ordered Ga0.5Al0.5As0.5P0.5 (Pmc21) by DFT (PBEsol) => mean separation ⟨d⟩ between phosphorus and its 4 closest neighbors 2.369 Å
K2 N3 Na2 P1 Pb2 (Fmm2) by DFT (PBE) => mean separation ⟨d⟩ between phosphorus and its 4 closest neighbors 2.746 Å
Al4 As1 N1 P2 (Pm) by DFT (PBE) => mean separation ⟨d⟩ between phosphorus and its 4 closest neighbors 2.357 Å, mean separation ⟨d⟩ between nitrogen and its 4 closest neighbors 2.071 Å
ordered In0.5Ga0.5As0.375P0.625 (Amm2) by DFT (r2SCAN) => mean separation ⟨d⟩ between phosphorus and its 4 closest neighbors 2.485 Å
monoclinic cesium dihydrogen phosphate (P21/m) by DFT (r2SCAN) => mean separation ⟨d⟩ between phosphorus and its 4 closest neighbors 1.544 Å
In2Ga3AlAs5P (P1) by DFT (PBE) => mean separation ⟨d⟩ between phosphorus and its 4 closest neighbors 2.465 Å
Al8 As4 N2 P1 Sb1 (Fmm2) by DFT (r2SCAN) => mean separation ⟨d⟩ between phosphorus and its 4 closest neighbors 2.354 Å
H4 Na1 O5 P1 (P21/m) by DFT (PBEsol) => mean separation ⟨d⟩ between phosphorus and its 4 closest neighbors 1.555 Å